## boron nitride (F-43m), Sb on the B site, zero net charge
HSE06 hybrid DFT results
remark: from a small supercell, whose images affect the defect strongly
on-site spring constant k_min of antimony in the most compliant direction: 36.4 eV/Å²
Sb self-force constant in the principal direction of intermediate stiffness: 53.4 eV/Å²
on-site IFC of Sb (stiffest axis): 53.4 eV/Å²

## β-gallium oxide, Sb on the Ga site, q = +2 defect at the Ga(oct) position
HSE06 hybrid DFT results
on-site spring constant k_min of antimony in the most compliant direction: 34.1 eV/Å²
Sb self-force constant in the principal direction of intermediate stiffness: 41.1 eV/Å²
on-site IFC of Sb (stiffest axis): 45.0 eV/Å²

## 4H-SiC (P63mc), Sb on Si's site, 4H polytype, hexagonal (h) Si site, charge +1
DFT (PBEsol) results
remark: from a small supercell, whose images affect the defect strongly
on-site spring constant k_min of antimony in the most compliant direction: 27.7 eV/Å²
Sb self-force constant in the principal direction of intermediate stiffness: 28.5 eV/Å²
on-site IFC of Sb (stiffest axis): 28.5 eV/Å²

## wurtzite AlN (P63mc), Sb on Al's site, charge +2
HSE06 hybrid DFT results
on-site spring constant k_min of antimony in the most compliant direction: 33.1 eV/Å²
Sb self-force constant in the principal direction of intermediate stiffness: 37.8 eV/Å²
on-site IFC of Sb (stiffest axis): 37.8 eV/Å²

## zinc oxide, Sb on the Zn site, charge state +1
HSE06 hybrid DFT results
on-site spring constant k_min of antimony in the most compliant direction: 16.5 eV/Å²
Sb self-force constant in the principal direction of intermediate stiffness: 17.2 eV/Å²
on-site IFC of Sb (stiffest axis): 18.3 eV/Å²

## zinc-blende GaAs (F-43m), Sb on Ga's site, charge +1, 1 unpaired electron
DFT (PBEsol) results
remark: from a small supercell, whose images affect the defect strongly
on-site spring constant k_min of antimony in the most compliant direction: 9.2 eV/Å²
Sb self-force constant in the principal direction of intermediate stiffness: 9.3 eV/Å²
on-site IFC of Sb (stiffest axis): 9.3 eV/Å²

## gallium phosphide, Sb on the P site, zero net charge
HSE06 hybrid DFT results
onsite force constant Φii of the antimony atom along any direction: 13.4 eV/Å²

## cubic boron arsenide, Sb on the B site, zero net charge
r2SCAN meta-GGA results
remark: rough, as its electronic state depends on the k-points; rough, as an atom is too loosely held to be harmonic
on-site spring constant k_min of antimony in the most compliant direction: 14.6 eV/Å²
Sb self-force constant in the principal direction of intermediate stiffness: 16.8 eV/Å²
on-site IFC of Sb (stiffest axis): 16.8 eV/Å²